Q: What does r²SCAN give for the actinium technetium germanide AcTcGe3 in Pm-3n (remark: the magnetic order is undecided)?
A: The net magnetization is 0.02 μB per atom.

Q: What does r²SCAN+U+rVV10 give for nickel molybdate (NiMoO4) in P2/c?
A: The B0 is 64 GPa.

Task: estimate the r²SCAN result for the calcium gold silicide CaAu3Si in P4/nmm.
Answer: modulus of rigidity 23 GPa and E-modulus 65 GPa

Q: What does r²SCAN+rVV10 give for Y3BiS6 in C2/m?
A: The net magnetization is 0.00 μB per atom.

Task: estimate the r²SCAN+U result for W(AsO3)(AsO4) in P-3.
Answer: crystal density 5.04 g/cm3

Q: What does r²SCAN+rVV10 give for RbKMgSiTe2Se2 in Cmm2?
A: The crystal density is 4.05 g/cm3, the energy relative to competing phases is 22 meV atom⁻¹ and the cohesive energy per atom is 3.38 eV atom⁻¹.

Task: estimate the r²SCAN+D4 result for SbSeCl in P321.
Answer: modulus of rigidity 4 GPa and E-modulus 11 GPa

Task: estimate the r²SCAN result for the barium lanthanum hafnium nitride BaLaHf2N4 in P4/nmm.
Answer: B0 121 GPa

Q: What does HSE give for ordered Mg0.2Cd0.8O in I4/mmm?
A: The calculated Eg (direct) is 2.32 eV and the calculated band gap in the presence of spin-orbit coupling is 1.20 eV.

Q: What does r²SCAN+rVV10 give for CaMg2Mn2(CN2)5 in C2/m?
A: The average volume per atom is 11.5 Å3/atom.

Q: What does evGW0 give for ordered Ge0.7Si0.3O2 in Cmmm?
A: The calculated E_gap is 5.81 eV.

Task: estimate the r²SCAN result for AlSbSiO6 in P42nm.
Answer: average volume per atom 9.3 Å3/atom